{"formula": "BaGaGeH", "sg": "P3m1", "case": "+4.5% biaxial strain in the (11-20) plane, other dimensions held", "xc": "PET-OMat-S (machine-learned potential)", "lowest zone-center optical phonon frequency (negative if imaginary) [cm⁻¹]": 78.93}
{"formula": "LuTlPI", "sg": "R3m", "case": "(0001) plane strained biaxially by -2.4%", "xc": "PBE+D3(BJ)", "lowest zone-center optical phonon frequency (negative if imaginary) [cm⁻¹]": 48.66}